Computed values

Crystal & Symmetry & Case & Functional & Remark & Result & experiment \\
\hline
Hg$_{4}$ZnSe$_{4}$Te (100) surface & Imm2 & slab thickness = 8.6 Å & DFT (PBEsol) & - & calculated direct gap E$_{g}$,dir 0.615 eV & - \\
Fe$_{5}$Al$_{2}$ (0001) surface & R$\bar{3}$m & slab thickness = 11.6 Å & HSEsol & - & calculated electronic band gap 0.00 eV & - \\
Ge$_{2}$As$_{2}$Te$_{5}$ & P$\bar{3}$m1 & Pb incorporated on the Te sublattice (next to 3 As), 20% Pb doping & DFT (LDA) & - & calculated gap between the highest occupied and lowest unoccupied levels 0.000 eV & - \\
LiCd$_{2}$GaTe$_{4}$ & I$\bar{4}$2m & - & TASK & - & calculated electronic band gap 2.52 eV & - \\
MoPt$_{3}$ (110) surface & Pmmm & slab thickness = 6.8 Å & HSEsol & doubtful: it includes the strain energy of another functional's geometry & surface energy 2.30 J/m^2 & - \\
Mg3Cd2Zn3S8 & Pm & - & DFT (r2SCAN) & - & lattice parameter along the a axis 6.876 Å; unit-cell parameter b 3.966 Å; unit-cell parameter c 13.00 Å & - \\
Ag$_{2}$CuAsO$_{4}$ & P1 & Au incorporated on the Ag sublattice (8-fold site), site fraction 1/10 & DFT (r2SCAN) & doubtful: the result may have an error that comes from the set-up or the analysis & average bond length at the dopant site (8 nearest neighbors) 2.742 Å & - \\
YCuP & I41md & Lu substituting for Y, 1 in 10 & hybrid DFT (HSE06) & - & N(E) within ~0.4 eV of E$_{F}$ 0.320 states/eV per atom & - \\
CoAl$_{7}$ & P2/m & Ge incorporated on the Al sublattice (site 2 of 5), 7.14% Ge doping & WC & - & N(E) within ~0.4 eV of E$_{F}$ 0.441 states/eV per atom & - \\
Hf$_{3}$ZrMn$_{2}$ & P4/mmm & neutral Zr vacancy, 24-atom supercell, referenced to the pure elements & DFT (r2SCAN) & doubtful & ΔE$_{f}$ 2.09 eV & - \\
Co & P6/mmm & (0001) surface, 3.2 Å film & DFT (LDA) & - & electron work function 4.47 eV & Co (P63/mmc): work function = 5.2 eV (single crystal, (0001) face, angle-resolved photoemission) \\
Sn3AsTe2 & - & (110) film, about 12 Å thick (on the ordered crystal's own axes) & DFT (PBEsol) & - & lattice parameter along the a axis 6.061 Å; unit-cell parameter b 18.49 Å; mean nearest-neighbour distance 2.871 Å; thickness d from the bottommost to the topmost atom 9.521 Å & - \\
SrMgPt$_{2}$Zn & I$\bar{4}$m2 & Ca incorporated on the Sr sublattice, site fraction 1/5 & WC & - & N(E) within ~0.4 eV of E$_{F}$ 0.342 states/eV per atom & - \\
Mo5Ge3C & P63/mcm & Si substituting for C, 1 in 4 & HISS & - & N(E) within ~0.4 eV of E$_{F}$ 0.496 states/eV per atom & - \\
NbTe$_{5}$ & Cmcm & - & HSE06+D3(BJ) & - & N(E) within ~0.4 eV of E$_{F}$ 0.353 states/eV per atom & - \\
LuPt2Si2 & P4/nmm & neutral Pt vacancy (5-fold site), 30-atom cell & DFT (r2SCAN) & - & N(E) within ~0.4 eV of E$_{F}$ 0.432 states/eV per atom & - \\
MgSiO$_{3}$ post-perovskite & - & Ag incorporated on the Si sublattice, site fraction 1/6 & DFT (r2SCAN) & - & energy of substitution 10.22 eV & - \\
ZrSnSe4 & - & neutral Se vacancy (site 2 of 3) in a sheet, 36-atom cell, from the pure elements & hybrid DFT (HSE06) & doubtful: it includes the strain energy of another functional's geometry & ΔE$_{f}$ 2.34 eV & - \\
SrGd$_{2}$O$_{4}$ & Fd$\bar{3}$m & K incorporated on the Sr sublattice, site fraction 1/4 & PET-OMat-S+D3(BJ) (machine-learned potential) & - & energy of substitution 3.65 eV & - \\
Ca$_{2}$NbN$_{3}$ & Cmc2$_{1}$ & C incorporated on the N sublattice (5-fold site), 16.7% C doping & mTASK & - & total spin moment m$_{s}$ of the cell 1 Bohr magnetons; max. atomic spin moment m$_{s}$ 0.379 Bohr magnetons & - \\
CaZnSi & P63/mmc & - & DFT (r2SCAN) & - & N(E) within ~0.4 eV of E$_{F}$ 0.237 states/eV per atom & - \\
YScInN3 & P2/m & neutral Y vacancy, 24-atom cell & DFT (r2SCAN) & - & mean outward relaxation of the nearest neighbours around the defect 0.097 Å; displacement d$_{max}$ of the most displaced host atom 0.119 Å & - \\
NiAg$_{2}$Cu$_{4}$ & Cm & - & DFT (r2SCAN) & - & N(E) within ~0.4 eV of E$_{F}$ 0.423 states/eV per atom & - \\
Hg$_{2}$Zn$_{3}$S$_{2}$Te$_{3}$ (010) surface & Imm2 & slab thickness = 8.5 Å & AM05 & - & electron affinity χ 3.92 eV & - \\